DFT results

- La₂Ni₃Si (P6₃/mmc): r²SCAN principal EFG component V_zz at the La site 4.15 ×10²¹ V/m², electric field gradient asymmetry η at the lanthanum nucleus 0.00, absolute value of eQV_zz/h at the lanthanum nucleus 20.7 MHz, highest zero-field quadrupole resonance frequency of the La nuclei 4.43 MHz, principal EFG component V_zz at the Ni site -2.00 ×10²¹ V/m², electric field gradient asymmetry η at the nickel nucleus 0.75